According to r²SCAN, CsCl-type HgCa has a density of electronic states g(E) within roughly 0.2 eV on either side of the Fermi level of 0.524 states/eV per atom, an average Fermi velocity of 8.715 10⁵ m/s, a G$_{H}$ of 23.60 GPa, a VRH-averaged elastic modulus E of 59.63 GPa, an elastic stiffness coefficient c$_{11}$ of 63.40 GPa and an elastic stiffness coefficient c$_{12}$ of 31.20 GPa. At the GGA-PBEsol level, Ga$_{3}$InTi$_{2}$Dy (No. 42) shows a density of electronic states g(E) within roughly 0.2 eV on either side of the Fermi level of 1.775 states/eV per atom, a near-E$_{F}$ spin polarization of -54.24 % and a maximum site-projected spin moment of 4.713 Bohr magnetons. Measurements on unstrained Co2MnSi (Heusler, Fm-3m) find an ordered moment of 3.57 μB (for Mn). According to PBEsol+SOC, full-Heusler Co$_{2}$MnSi (-2% (111) biaxial strain) has a density of electronic states g(E) within roughly 0.2 eV on either side of the Fermi level of 0.303 states/eV per atom, a maximum site-projected spin moment of 2.907 Bohr magnetons and a largest orbital moment magnitude on any atom of 0.026 Bohr magnetons. According to r²SCAN, Ga$_{2}$Ir$_{3}$Zr (No. 123) (under 5 GPa) has a density of electronic states g(E) within roughly 0.2 eV on either side of the Fermi level of 0.295 states/eV per atom, a G$_{H}$ of 100.2 GPa, a VRH-averaged elastic modulus E of 266.2 GPa, an elastic stiffness coefficient c$_{13}$ of 199.6 GPa, an elastic stiffness coefficient c$_{33}$ of 406.1 GPa and an elastic stiffness coefficient c$_{44}$ of 100.3 GPa.